Calculated properties

Within LAK, a neutral germanium-site vacancy (site 2 of 2) in LuGe$_{2}$TaO$_{8}$ [I$\bar{4}$] (24 atoms per supercell, pure elements as reference) (remark: doubtful: it includes the strain energy of another functional's geometry) is found to have an energy of formation of 10.78 eV. Within GGA-PBEsol, a neutral Zr vacancy in Zr2Cr3Si [P63/mmc] (36-atom cell, from the pure elements) is found to have an energy of formation of 3.88 eV. Within HSE06 hybrid DFT, a neutral zirconium antisite on the lanthanum site in ZrLa$_{6}$O$_{12}$ [R$\bar{3}$] (38 atoms per supercell, pure elements as reference) (remark: doubtful: it includes the strain energy of another functional's geometry) is found to have an energy of formation of -3.03 eV. Within GGA-PBEsol, a neutral titanium antisite on the molybdenum site in Mn$_{4}$MoTi [F$\bar{4}$3m] (24 atoms per supercell, pure elements as reference) is found to have an energy of formation of -0.64 eV.